inverse perovskite InNSc3 | DFT (r2SCAN) | field gradient Vzz (Sc): -7.17 ×10²¹ V/m² | field gradient's asymmetry (Sc): 0.00 | quadrupole coupling size (Sc): 38.1 MHz | highest NQR line (Sc): 8.17 MHz | field gradient Vzz (In): 0.00 ×10²¹ V/m² | field gradient Vzz (N): 0.00 ×10²¹ V/m²
Ge6Mn6Y (Immm) | DFT (r2SCAN) | field gradient Vzz (Y): -2.10 ×10²¹ V/m² | field gradient's asymmetry (Y): 0.41
NaNiZr2F11 (C2/m) | r²SCAN+U | field gradient Vzz (Na): 1.87 ×10²¹ V/m² | field gradient's asymmetry (Na): 0.07 | quadrupole coupling size (Na): 4.69 MHz | highest NQR line (Na): 2.35 MHz | field gradient Vzz (Ni): -0.93 ×10²¹ V/m² | field gradient's asymmetry (Ni): 0.19
CrO4Pa (Pbcn) | r²SCAN+U | field gradient Vzz (Cr): -0.75 ×10²¹ V/m² | field gradient's asymmetry (Cr): 0.62 | quadrupole coupling size (Cr): 2.71 MHz | highest NQR line (Cr): 1.44 MHz
AlLu2Ni2 (Immm) | DFT (r2SCAN) | field gradient Vzz (Lu): 9.00 ×10²¹ V/m² | field gradient's asymmetry (Lu): 0.54 | quadrupole coupling size (Lu): 759 MHz | highest NQR line (Lu): 158 MHz | field gradient Vzz (Ni): 4.55 ×10²¹ V/m² | field gradient's asymmetry (Ni): 0.03
C12H18Au2CuN6 (P21) | r²SCAN+rVV10 | field gradient Vzz (Cu): -12.1 ×10²¹ V/m² | field gradient's asymmetry (Cu): 0.24 | quadrupole coupling size (Cu): 64.1 MHz | highest NQR line (Cu): 32.4 MHz
Cs2K2NaReO6 (C2/m) | DFT (r2SCAN) | field gradient Vzz (Cs): 15.3 ×10²¹ V/m² | field gradient's asymmetry (Cs): 0.35 | quadrupole coupling size (Cs): 1.27 MHz | highest NQR line (Cs): 0.269 MHz | field gradient Vzz (K): 3.99 ×10²¹ V/m² | field gradient's asymmetry (K): 0.62
O5Ra4Rb (C2/m) | DFT (r2SCAN) | field gradient Vzz (Rb): 2.26 ×10²¹ V/m² | field gradient's asymmetry (Rb): 0.09 | quadrupole coupling size (Rb): 7.29 MHz | highest NQR line (Rb): 3.65 MHz
CrPd3 (I4/mmm) | DFT (r2SCAN) | field gradient Vzz (Cr): -0.93 ×10²¹ V/m² | field gradient's asymmetry (Cr): 0.31 | quadrupole coupling size (Cr): 3.36 MHz | highest NQR line (Cr): 1.71 MHz
Cs3K3Se2Te4 (P-62m) | r²SCAN+rVV10 | field gradient Vzz (Cs): 1.50 ×10²¹ V/m² | field gradient's asymmetry (Cs): 0.50 | quadrupole coupling size (Cs): 0.124 MHz | highest NQR line (Cs): 0.026 MHz | field gradient Vzz (K): -0.44 ×10²¹ V/m² | field gradient's asymmetry (K): 0.21
GeH2I2S (Cmc21) | r²SCAN+rVV10 | field gradient Vzz (I): 34.4 ×10²¹ V/m² | field gradient's asymmetry (I): 0.31 | quadrupole coupling size (I): 573 MHz | highest NQR line (I): 169 MHz
FrBaSb (Pnma) | r²SCAN+rVV10 | field gradient Vzz (Fr): 11.3 ×10²¹ V/m² | field gradient's asymmetry (Fr): 0.80 | field gradient Vzz (Ba): 5.76 ×10²¹ V/m² | field gradient's asymmetry (Ba): 0.34 | quadrupole coupling size (Ba): 32.9 MHz | highest NQR line (Ba): 16.8 MHz
In3Lu5O (I4/mcm) | DFT (r2SCAN) | field gradient Vzz (O): 0.40 ×10²¹ V/m² | field gradient's asymmetry (O): 0.00 | quadrupole coupling size (O): 0.250 MHz | highest NQR line (O): 0.075 MHz
Sc10Ga3Bi3 (P-62m) | DFT (r2SCAN) | field gradient Vzz (Ga): 6.66 ×10²¹ V/m² | field gradient's asymmetry (Ga): 0.41 | quadrupole coupling size (Ga): 27.5 MHz | highest NQR line (Ga): 14.1 MHz | field gradient Vzz (Bi): 27.4 ×10²¹ V/m² | field gradient's asymmetry (Bi): 0.12
sanguite (KCuCl3) (P21/c) | r²SCAN+U+rVV10 | field gradient Vzz (K): -1.23 ×10²¹ V/m² | field gradient's asymmetry (K): 0.69 | quadrupole coupling size (K): 1.80 MHz | highest NQR line (K): 0.967 MHz | field gradient Vzz (Cu): -11.6 ×10²¹ V/m² | field gradient's asymmetry (Cu): 0.01
C16H13ClFN3O2S (P-1) | r²SCAN+rVV10 | field gradient Vzz (S): 4.04 ×10²¹ V/m² | field gradient's asymmetry (S): 0.16 | quadrupole coupling size (S): 6.78 MHz | highest NQR line (S): 3.40 MHz | field gradient Vzz (Cl): 38.1 ×10²¹ V/m² | field gradient's asymmetry (Cl): 0.04